First-principles data

formula & case & method & remark & result \\
\hline
initially bare Rh(100), after adsorbing 3.5 O per nm² & 1.15 nm² cell & r2SCAN+rVV10 & its electronic state is in doubt & broken backbonds per supercell 0.0 \\
gas-phase dissociative electron attachment e⁻ + Se(iPr)2 → Se(iPr)⁻ + iPr & - & PBE0-D3(BJ)//ωB97X-D3(BJ) & not checked against measurements & thermodynamic threshold energy at 0 K 0.67 eV \\
reaction [WO$_2$(OH)$_2$(H$_2$O)$_2$] + H$_3$PO$_4$ ⇌ [WO$_2$(H$_2$PO$_4$)(OH)(H$_2$O)$_2$] + H$_2$O in aqueous solution & ligand, in any protonation state: phosphate & r2SCAN-D4/SMD//B3LYP-D4 with 12 explicit outer waters & not checked against measurements, and ωB97M-V/SMD's mean absolute error on binding constants is 1.8 log units & log_10 K (25 °C) -0.4 \\
Sc/Nb co-substituted Pca2₁ ZrO$_2$ (Sc on 12.5% of cation sites, Nb on 12.5% of cation sites) & all stresses relaxed to zero, one SQS model Zr$_{24}$Sc$_4$Nb$_4$O$_{64}$, homogeneous (not domain-wall) switching with polar and spacer layers swapped & r2SCAN+rVV10 & - & anion switching displacement relative to the cations (mean) 0.571 Å; effective charge per anion over the polarization reversal path -1.98 e \\
dried amorphous SiO$_2$ surface exposing strained Si sites (free OH density 1.4 nm⁻²) & HfCl4 adsorbed on a full inhibitor layer of butanethiol (bound by BuSH → C4H9S* + H*; 0.7 per nm²), 1.45 nm² surface unit cell, gas-phase pressure of 10 Pa & transition-state theory on optB88-vdW//r2SCAN+rVV10 & not checked against measurements; one patch of a glass that a learned potential made; the slab has a lower form; with estimated vibrations & log₁₀ of the equilibrium fractional surface coverage of the undissociated molecule at 250 °C, reactions excluded -3.3 \\
amorphous InGaZnO$_4$ generated with a cooling rate of 3 K/ps & O atom (bonded to 2 Ga and 1 Zn at 1.81 to 1.95 Å), defect-free quenched configuration #1 & HSE06 on r2SCAN geometries & such values missed their lab check; a learned potential made the glass & ¹⁷O C_Q 4.94 MHz \\
dissociative electron attachment to gas-phase SiCl$_2$(NCO) producing SiCl$_2$⁻ and NCO & - & B2GP-PLYP-D3(BJ)//ωB97X-D3(BJ) & not checked against measurements & thermodynamic threshold energy at 0 K 2.14 eV \\
aqueous conversion of [CoCl5(H2O)]²⁻ (octahedral, singlet) to [CoCl5]²⁻ (trigonal bipyramidal, quintet) & any H2O consumed or released counted as liquid water & ωB97M-V/SMD//B3LYP-D4 with no outer waters & not checked against measurements; a closed shell was kept, though an open one is lower; a species may have a lower form & ΔG° at 25 °C -11.5 kJ/mol \\